{"formula": "YAg4Cd8", "sg": "I4/mmm", "xc": "r2SCAN+rVV10", "shear modulus [GPa]": 25, "Young's modulus of elasticity [GPa]": 67}
{"formula": "HfZr16Si7", "sg": "I422", "xc": "r²SCAN", "shear modulus [GPa]": 72, "Young's modulus of elasticity [GPa]": 181}
{"formula": "Sb4Te5Se", "sg": "P2/m", "xc": "r2SCAN+rVV10", "shear modulus [GPa]": 20, "Young's modulus of elasticity [GPa]": 49}
{"formula": "SrMg11Pd", "sg": "C2/m", "xc": "r²SCAN", "shear modulus [GPa]": 19, "Young's modulus of elasticity [GPa]": 49}
{"formula": "Mg4ZnSe5", "sg": "R3m", "xc": "r2SCAN+rVV10", "shear modulus [GPa]": 19, "Young's modulus of elasticity [GPa]": 50}
{"formula": "Al4SiC4", "sg": "P63cm", "xc": "r²SCAN", "shear modulus [GPa]": 135, "Young's modulus of elasticity [GPa]": 324}
{"formula": "Ca47CrSn16O16", "sg": "I4/mmm", "xc": "r²SCAN", "shear modulus [GPa]": 49, "Young's modulus of elasticity [GPa]": 115}
{"formula": "double perovskite Ca2InOsO6", "xc": "r²SCAN", "shear modulus [GPa]": 75, "Young's modulus of elasticity [GPa]": 196}
{"formula": "Y5Ge2Sb2", "sg": "Cmce", "xc": "r2SCAN+rVV10", "shear modulus [GPa]": 38, "Young's modulus of elasticity [GPa]": 97}
{"formula": "LiBiGe3Te5", "sg": "Cm", "xc": "r²SCAN", "shear modulus [GPa]": 13, "Young's modulus of elasticity [GPa]": 35}
{"formula": "TiSi2O6", "sg": "C2", "xc": "r2SCAN+rVV10", "shear modulus [GPa]": 25, "Young's modulus of elasticity [GPa]": 57}
{"formula": "Ni2HfSi", "sg": "Pnma", "xc": "r²SCAN", "shear modulus [GPa]": 86, "Young's modulus of elasticity [GPa]": 226}